amorphous SiO₂ with 4.1 OH/nm², band of the Hf-N stretch of N bonded to two C and Hf (mixed with the N-C stretch of CH2 bonded to C and N; the 2nd highest in wavenumber of 3 such; one mode per cell) at the reacting site after the step O-H* + Hf(NEtMe)4 → O-Hf(NEtMe)3* + HNEtMe, 1.5 nm² per periodic cell / rev-vdW-DF2 (remark: one small patch, and a learned potential made the glass; the product may have lower forms) / ⟨d⟩ of the stretching bonds 2.025 Å